With r2SCAN meta-GGA, we obtain for Bi2CuO4 (P4/ncc) an average partial charge on bismuth by Bader partitioning of 1.87 e, an average partial charge on copper by Bader partitioning of 1.10 e and an average partial charge on oxygen by Bader partitioning of -1.21 e. Calculations on MgCo$_6$P$_4$ (P-6m2, hexagonal) with r2SCAN meta-GGA yield an average partial charge on magnesium by Bader partitioning of 1.68 e, an average partial charge on cobalt by Bader partitioning of 0.13 e and an average partial charge on phosphorus by Bader partitioning of -0.62 e.